Simulation summary

1. niobium (#229), one boron atom captured by a single vacancy, nearest neighbors of B: 11 Nb: DFT (r2SCAN) (remark: not checked against measurements) binding energy Eb between the vacancy and the B interstitial (zero-point vibrations omitted, positive if binding is favourable) 1.37 eV, interstitial B–vacancy binding energy including zero-point energy (positive = attractive) 1.45 eV
2. tungsten carbide (#187), B bound to the W vacancy, nearest neighbors of B: 2 C: RPBE on rescaled r²SCAN geometries (remark: not checked against measurements) binding energy Eb between the vacancy and the B interstitial (zero-point vibrations omitted, positive if binding is favourable) 1.74 eV, B–vacancy binding energy (relative to interstitial B, positive for attraction, with r2SCAN ZPE correction) 1.76 eV
3. NbC (Fm-3m), B trapped at a vacancy of Nb, B next to 3 C: DFT (r2SCAN) (remark: not checked against measurements) binding energy Eb between the vacancy and the B interstitial (zero-point vibrations omitted, positive if binding is favourable) 3.23 eV, interstitial B–vacancy binding energy including zero-point energy (positive = attractive) 3.24 eV